Calculated properties

Within r2SCAN+rVV10, tricarbonyl(cycloheptatriene)molybdenum adsorbed on a full inhibitor layer of aniline (bound by aniline → C6H6N* + ½ H2; 2.0 per nm²) on bare W(110) (1.48 nm² cell) is found to have a shortest H–W distance between the molecule and the surface (H in the molecule, W in the surface) of 1.99 Å, a shortest C–W distance between the molecule and the surface (C in the molecule, W in the surface) of 2.25 Å, a Mo height of the precursor above the pristine layer's top heavy atom of 2.2 Å and a net Bader charge of the adsorbed molecule of -1.19 e.